1. InGeSiP [Pmm2]: r2SCAN+rVV10 total magnetic moment per atom 0.00 μB/atom
2. CaPbSnTe3 [I4mm]: r2SCAN+rVV10 volumetric mass density 6.31 g/cm3, decomposition energy (negative if stable) 15 meV atom⁻¹, E_coh 3.60 eV/atom
3. AuB2Be4Cu9S20Si4 [I-4]: DFT (r2SCAN) κph,a (300 K, r2SCAN BTE) 1.26 W/(m K), lattice contribution to the thermal conductivity along b at 300 K (Boltzmann transport, r2SCAN meta-GGA) 1.26 W/(m K), lattice thermal conductivity along [001] at 300 K obtained by solving the BTE with r2SCAN force constants 1.14 W/(m K), mean free path above which phonons carry half of the heat at 300 K (Boltzmann transport, r²SCAN) 19.9 nm, mean κ_lat at 300 K with no phonon–isotope scattering (r2SCAN phonon BTE) 1.23 W/(m K), r2SCAN BTE 4ph share of heat-carrying phonon scattering at T = 300 K 7.7 %
4. VF2 [Pnma], temperature: 300: r2SCAN+U four-phonon scattering fraction for heat-carrying modes at 300 K from the Boltzmann transport equation with r2SCAN+U 11.0 %, mean free path at which the normalized cumulative κph reaches 0.5 at 300 K in r²SCAN+U BTE calculations 26.4 nm
5. TiO(SeO3) [P212121]: DFT (r2SCAN) ε_inf 4.67
6. Au2SbAsTe2 [P21], (001) surface: r2SCAN+rVV10 surface energy γ 0.23 J/m^2
7. Cs6HfO8Rb2Sn [P2_1]: DFT (r2SCAN) total magnetic moment per atom 0.00 μB/atom
8. wurtz-stannite CdCu2Se4Si: DFT (r2SCAN) bulk modulus B0 66 GPa
9. BeLiPS4 [I-4]: DFT (r2SCAN) formation enthalpy -0.84 eV/atom
10. Mg4RhAu6Ga6 [Im-3m]: DFT-PBEsol modulus of rigidity 55 GPa, E 142 GPa
11. AlK3O3 [C2/m]: DFT (r2SCAN) bulk modulus B0 46 GPa
12. MnFe2TiO6 [Pna21]: r2SCAN+U volumetric mass density 4.57 g/cm3, decomposition energy (negative if stable) 56 meV atom⁻¹
13. KMg4Se6Y [P-3m1], temperature: 300: DFT (r2SCAN) lattice thermal conductivity along [001] at 300 K obtained by solving the BTE with r2SCAN force constants 2.67 W/(m K)
14. PtSn3Se4S4 [P-3m1]: r2SCAN+rVV10 modulus of rigidity 22 GPa, E 56 GPa
15. Au4Cs [Fmmm]: rev-vdW-DF2 volumetric mass density 9.37 g/cm3, decomposition energy (negative if stable) 70 meV atom⁻¹, DOS at EF 0.30 per eV per atom
16. Ga4Se5Zn [P-3m1]: r2SCAN with independent particles and HSE06's gap, at long wavelengths static birefringence Δn (IPA) 0.005, long-wavelength refractive index (IPA) 2.68